DFT results

compound	symmetry	functional	remark	net moment [μB per atom]	experimental value
In3Te2	R-3m	r2SCAN+rVV10	-	0.00	-
Sc2GaAs	Cmcm, no. 63	r2SCAN+rVV10	-	0.00	-
ZnMnF6	Fm-3m, no. 225	HSE06	-	0.00	ZnMnF6 (phase not stated): saturation moment per atom = 0.359 μB (4.2 K)
tellurite (TeO2)	-	r2SCAN+rVV10	-	0.00	-
CaGa2	P63/mmc, no. 194	r2SCAN	-	0.00	-
MgSiO3 post-perovskite	-	r2SCAN	-	0.00	-
Hg8Cd15ReSe16S8	P1, no. 1	r2SCAN	-	0.00	-
HfMnPt6	P4/mmm, no. 123	r2SCAN	-	0.62	-
Y3WO7	C2221, no. 20	r2SCAN	the magnetic order is undecided	0.09	-
Mg2PtAl	P63/mmc, no. 194	r2SCAN+rVV10	-	0.00	-
LuSc15In16S48	P1	HSE06+D3	-	0.00	-
LaSbOSe2	P4/nmm, no. 129	rev-vdW-DF2	-	0.00	-